DFT results

Crystal & Symmetry & Method & Result \\
\hline
rhombohedral Ni4Ti3 & #148 & DFT (r2SCAN) & mean Bader charge (Ti) 1.41 e; mean Bader charge (Ni) -1.06 e \\
ZrAuAl2 & P4/mmm & DFT (r2SCAN) & formation energy -0.60 eV per atom \\
hexagonal Al12Pt7Sc2 & #174 & DFT (r2SCAN) & colour CIELAB (L*) 81; colour CIELAB (a*) 0.00; colour CIELAB (b*) 3; colour CIELAB (C*) 3 \\
orthorhombic In3Sr2Ba3 & #71 & DFT (r2SCAN) & nearest neighbours (Sr–In) 3.45 Å; nearest neighbours (Ba–In) 3.64 Å \\
CaAg2MgF6 & P21/c & r2SCAN shifted to the HSE06 gap & refractive index at long wavelengths 1.56; electronic permittivity 2.45; refractive index at 589 nm 1.58; birefringence at long wavelengths 0.003; birefringence at 589 nm 0.003; Abbe number 63 \\
monoclinic FeMn3Ca2Sr2O12 & #6 & r2SCAN+U & net magnetic moment 0.35 μB per atom \\
orthorhombic Ga2PtLa5 & #55 & DFT (r2SCAN) & electrons per atom (filled shells, Ga 4s) 1.2; band centre from the Fermi level (filled shells, Ga 4s) -5.64 eV; electrons per atom (filled shells, Ga 4p) 2.2; band centre from the Fermi level (filled shells, Ga 4p) -1.04 eV \\
orthorhombic MoK2Br4F2 & #69 & r2SCAN+U+rVV10 & calculated band gap 1.61 eV \\
NiCu5Al2 & P4/mmm & DFT (r2SCAN) & reflectance (450 nm) 44 %; reflectance (550 nm) 66 %; reflectance (633 nm) 75 %; reflectance (650 nm) 75 % \\
orthorhombic Al2Ag10Ca & #69 & DFT (r2SCAN) & resistivity times mean free path along worst axis 16.6 ×10⁻¹⁶ Ω m² \\
hexagonal AgNiSr2P2 & #187 & DFT (r2SCAN) & mean Bader basin volume (Sr) 18.6 Å³; mean Bader basin volume (Ni) 18.3 Å³; mean Bader basin volume (Ag) 22.1 Å³; mean Bader basin volume (P) 26.4 Å³ \\
LiNO2·H2O & P21/c & r2SCAN+rVV10 & elastic constant (C46) 0.6 GPa \\